Computed values

r2SCAN+rVV10 with HSE06 band edges gives the Cu (001)/La₂O₃ (0001) interface an E_c − E_F at the interface of 2.00 eV.
r2SCAN+rVV10 with HSE06 band edges predicts that the ScPd₃ (100)/MgF₂ (110) interface (remark: this method failed a lab check: a barrier's change between two metals on one substrate) has an E_c − E_F at the interface of 2.59 eV and an E_F − E_v at the interface of 7.05 eV.
r2SCAN with HSE06 band edges predicts that an YNi contact to GaN (000-1) (remark: this method failed its lab check) has an E_c − E_F at the interface of 0.52 eV and an E_F − E_v at the interface of 2.63 eV.
r2SCAN+rVV10 with HSE06 band edges predicts that the LaNi₂ (100)/SrZn₂As₂ (0001) interface (remark: this method failed a lab check: a barrier's change between two metals on one substrate) has an E_c − E_F at the interface of 0.70 eV and an E_F − E_v at the interface of 0.39 eV.
DFT-r2SCAN gives substitutional Ti on the Ni site at the NiSi₂(001)/Si(001) interface (1.69×10¹⁴ cm⁻²) (remark: another sort of site lies lower; an idealized interface; this method failed its lab check) an electron Schottky barrier height of 0.17 eV and a SBH for holes of 0.61 eV.
r2SCAN with HSE06 band edges gives LaZn4 on β-Ga2O3(100) (remark: this method failed its lab check) an E_c − E_F at the interface of 0.24 eV and an E_F − E_v at the interface of 3.95 eV.
r2SCAN with HSE06 band edges predicts that a NiSb contact to diamond (001) (remark: this method failed its lab check) has an E_c − E_F at the interface of 4.60 eV and an E_F − E_v at the interface of 0.69 eV.
r2SCAN+rVV10 with HSE06 band edges predicts that the ScSb (100)/MgSc₂S₄ (110) interface (remark: this method failed a lab check: a barrier's change between two metals on one substrate) has an E_c − E_F at the interface of 0.22 eV and an E_F − E_v at the interface of 2.39 eV.
r2SCAN+rVV10 with HSE06 band edges gives a Sc (10-10) contact to 1L MoSe₂ (remark: the sheet didn't stay whole; this method failed a lab check: a barrier's change between two contacts, against spectra) an E_c − E_F at the interface of 0.997 eV and an E_F − E_v at the interface of 0.809 eV.
r2SCAN with HSE06 band edges gives a PtIn₂ contact to AlAs (001) (remark: this method failed its lab check) an E_c − E_F at the interface of 1.01 eV and an E_F − E_v at the interface of 0.99 eV.
r2SCAN with HSE06 band edges predicts that an Au₃In contact to diamond (001) (remark: this method failed its lab check) has an E_c − E_F at the interface of 4.41 eV and an E_F − E_v at the interface of 0.89 eV.
r2SCAN+rVV10 with HSE06 band edges gives the ZrSi (010)/NiO (100) interface (remark: this method failed a lab check: a barrier's change between two metals on one substrate) an E_c − E_F at the interface of 2.62 eV and an E_F − E_v at the interface of 2.00 eV.